DFT results

According to HISS, the C_Al defect in sapphire (aluminum oxide) (net spin moment: 1 μB for charge -2, 2 μB for charge -3) (remark: one charge is never the lowest (negative U); the spin is unsure; such values missed their lab check) has a full width at half maximum of the emission band at 0 K for hole capture at charge -3 of 0.75 eV.
According to HSE, a N_i-Ti_Hf pair in monoclinic hafnia in P2_1/c (μ_tot(q = -2) = 1 μB, μ_tot(q = -3) = 0 μB, q = -2 in a metastable atomic configuration) (remark: one charge is never the lowest (negative U); the same atoms are lower as another defect; such values missed their lab check) has an emission linewidth at 0 K for electron capture by the -2 charge state of 0.48 eV.
According to HISS, a V_C-B_C pair in 4H-silicon carbide (both defects at cubic (k) sites of the C sublattice, net magnetic moment 0 μB when the charge is +1 and 1 μB when it is 0) (remark: such values missed their lab check) has a full width at half maximum of the emission band at 0 K for hole capture at charge 0 of 0.45 eV.
According to DD-r²SCAN, B on Al's site next to interstitial H in wurtzite AlN in P63mc (net spin 1 μB at charge 0 and 0 μB at charge -1, in a metastable form at charge -1) (remark: one charge is never the lowest (negative U); such values missed their lab check) has a full width at half maximum of the emission band at 0 K for hole capture at charge -1 of 0.79 eV.
According to r²SCAN, Rh on Hf's site in HfZrO4 in Pc (net spin 1 μB at charge -4 and 0 μB at charge -5, in a metastable form at charge -5) (remark: it has rearranged away from the named sites; one charge is never the lowest (negative U); the host also self-traps holes; such values missed their lab check) has a full width at half maximum of the emission band at 0 K for hole capture at charge -5 of 0.48 eV.